Computed values

Calculations on BaCa$_{2}$Au$_{4}$ (space group Immm, no. 71) with r2SCAN+rVV10 yield a D$_{calc}$ of 9.16 g/cc, a signed distance to the hull of all other phases (positive above) of 3 meV atom⁻¹, an E$_{coh}$ per atom of 3.92 eV per atom and a DOS at the Fermi level of 0.38 per eV per atom.
Calculations on Th$_{5}$GeSb$_{4}$ (space group I4/m, no. 87) with r2SCAN+rVV10 yield a shear modulus μ of 40 GPa and a Young's modulus (Y) of 105 GPa.
Calculations on α-sodium metaaluminate (space group R$\bar{3}$m, no. 166) with r2SCAN+rVV10 yield a volume of 9.3 Å³/atom.
With r²SCAN, we obtain for the (111) surface of DyAl3 (space group Pm-3m) a vacuum work function of 4.13 eV.
With r²SCAN, we obtain for interstitial Cu in monoclinic ZrO2 (space group P21/c) (remark: may include the filling of a band) a Cu binding energy (one added atom) of -4.17 eV.
Calculations on the (112) surface of LaSnBi (space group P4/nmm) with r2SCAN+rVV10 yield a surface energy γ of 0.68 J/m^2.
With r²SCAN, we obtain for a (10$\bar{1}$0) slab of Ti$_{3}$SiN$_{2}$ (space group P6$_{3}$/mmc, no. 194) a vacuum work function of 3.36 eV.
Calculations on scheelite-type barium tungstate with HSE06 yield a static relative permittivity of 9.1. In the lab, BaWO4 (I41/a) shows a static permittivity of 8 (ceramic, microwave frequency).